When Sr3Ca12Al (No. 123) is calculated with r²SCAN, the ε2 at 0.5 eV excluding the intraband (Drude) term is 62, the ε2 at 0.75 eV excluding the intraband (Drude) term is 26, the ε2 at 1 eV excluding the intraband (Drude) term is 21, the ε2 at 1.25 eV excluding the intraband (Drude) term is 18, the ε2 at 1.5 eV excluding the intraband (Drude) term is 12 and the ε2 at 2 eV excluding the intraband (Drude) term is 5.0.
When Ba2Zr2O5 (No. 123) is calculated with r²SCAN, the ε2 at 0.5 eV excluding the intraband (Drude) term is 18, the ε2 at 0.75 eV excluding the intraband (Drude) term is 12, the ε2 at 1 eV excluding the intraband (Drude) term is 7.1, the ε2 at 1.25 eV excluding the intraband (Drude) term is 4.4, the ε2 at 1.5 eV excluding the intraband (Drude) term is 3.5 and the ε2 at 2 eV excluding the intraband (Drude) term is 2.2.